DFT results

## monoclinic CdHgZnS$_{3}$(010) (Cm), 6.1 Å film
HSE06@PBE results
theoretical smallest direct gap: 2.487 eV

## trigonal Co$_{2}$Pd$_{2}$Ag$_{5}$Sn$_{3}$ (P3m1)
PBEsol results
D(E) averaged from about 0.4 eV below to about 0.4 eV above E$_{F}$: 0.588 states/eV per atom
DOS spin polarization near E$_{F}$: -44.03 %
largest local magnetic moment (spin contribution): 1.730 μ_B

## rhombohedral Y$_{3}$Pd$_{4}$ (R$\bar{3}$), neutral yttrium-on-palladium antisite defect (site 2 of 3), 28-atom cell
r2SCAN results
D(E) averaged from about 0.4 eV below to about 0.4 eV above E$_{F}$: 0.551 states/eV per atom

## hexagonal GeSb4Te7 (P-3m1), Bi substituting for Te (site 3 of 4), 1 in 21
rev-vdW-DF2 results
ΔE$_{sub}$: 0.95 eV

## CoNi3Si8 (Cmmm), As substituting for Si (next to 2 Co, 2 Ni and 6 Si), 12.5% As
AM05 results
D(E) averaged from about 0.4 eV below to about 0.4 eV above E$_{F}$: 0.288 states/eV per atom

## ferroelectric LiTaO3 (R3c), Pd substituting for Li, 1 in 8
PBEsol results
net spin magnetic moment per cell: 1 μ_B
largest local magnetic moment (spin contribution): 0.652 μ_B

## rhombohedral In$_{4}$NAs$_{3}$(11$\bar{2}$0) (R3m), 8.1 Å film
LDA results
ionization potential (IP): 5.25 eV

## Zr6CN3 (R3), Cl substituting for N (site 3 of 3), 1 in 12
PBE results
D(E) averaged from about 0.4 eV below to about 0.4 eV above E$_{F}$: 0.510 states/eV per atom